{"compound": "indium zinc oxide (amorphous, 1 In per 2 Zn)", "system": "O atom (bonded to 2 In and 1 Zn; to 2 In and 2 Zn without the defect; 2.94 Å from the defect) at interstitial H (charge -1; as a hydroxyl; nearest metals Zn at 2.5 Å, Zn at 2.5 Å, In at 2.7 Å, In at 2.9 Å and Zn at 3.0 Å)", "method": "r2SCAN", "remark": "not checked against measurements; a learned potential made the glass; it may ionize in a larger cell; metals trap two of the electrons, and in HSE06 such forms are almost never as stable as charge +1; includes a lasting rearrangement of the glass; without the cell's charged background, about 0.2 eV higher per unit of positive charge; with the core hole its sign may differ", "initial-state contribution to the O 1s binding energy shift from the average over O atoms in the defect-free film [eV]": -0.38, "initial-state contribution to the O 1s binding energy shift, referenced to the same atom with no defect present [eV]": -0.46}